Compound & Symmetry & Case & Functional & Remark & Ionization energy [eV] \\
\hline
Mo2SSe2Te & - & tellurium-site antimony (SbTe) in a sheet, 12.5% Sb & N12-SX & doubtful & 5.47 \\
Sc2InN3 & Cmcm & (001) surface, 6.8 Å film & DFT (PBEsol) & - & 4.20 \\
alpha-cristobalite BeF2 & P41212 & (001) face, 5.0 Å film & DFT (r2SCAN) & - & 9.81 \\
InSbSe & Pm & 2D form, 2 layers & rVV10 & doubtful & 4.65 \\
SrCuInSe3 & P21/m & (010) surface, 8.1 Å film & DFT (r2SCAN) & - & 5.19 \\
V2Sn3S10 & C2/m & 2D form, 1 layer & HSE03 & doubtful: the cells may be in different spin or electronic states, so their differences needn't come from the stated change & 6.48 \\
MnTeMoO6 & - & oxygen-site nitrogen (NO) (3-fold site) in a sheet, 1 in 24 & optPBE-vdW & not the ground state; doubtful & 5.87 \\
CuPS & Pnma & (010) surface, 3.5 Å film & DFT (r2SCAN) & - & 5.33 \\